formula & symmetry & case & functional & remark & result \\
\hline
ZrNb₂Si₂C₅ & P3m1 & substitutional boron impurity at the silicon site (site 2 of 2), 1 in 8 & r2SCAN & - & unit-cell parameter a 3.280 Å; cell length c 13.84 Å; mean dopant–neighbour distance over the 4 closest atoms 1.846 Å; volumetric strain based on volume per atom -1.248 % \\
KIrF₆ & R3̄m & - & LDA & doubtful: it includes the strain energy of another functional's geometry & formation energy from the elements -2.1 eV/atom \\
Sr₂Cu₄GeAs₃ & C222 & substitutional lanthanum impurity at the strontium site, 1 in 6 & PBEsol & doubtful: it relaxed to a cell whose proportions differ from the given one's by over 8% & substitution energy -0.8 eV \\
In₃GaSe₃S & Pmc2₁ & sheet, 1 layer & HISS & - & calculated E_g 2.8 eV \\